Simulation summary

monoclinic La3Ni2In4 (space group C2/m, no. 12) by r2SCAN -> absorption of a small sphere in water (400 to 700 nm) 16 μm²/μm³, absorption of a small sphere in water (700 to 1350 nm) 5.2 μm²/μm³
ScCuZn (space group P-6m2) by r2SCAN -> absorption of a small sphere in water (400 to 700 nm) 27 μm²/μm³, absorption of a small sphere in water (700 to 1350 nm) 4.7 μm²/μm³
monoclinic Sc6HfZr5 (space group C2/m, no. 12) by r2SCAN -> absorption of a small sphere in water (400 to 700 nm) 19 μm²/μm³, absorption of a small sphere in water (700 to 1350 nm) 5.0 μm²/μm³
tetragonal Ba2NiAuN (space group P4/mmm, no. 123) by r2SCAN -> absorption of a small sphere in water (400 to 700 nm) 28 μm²/μm³, absorption of a small sphere in water (700 to 1350 nm) 12 μm²/μm³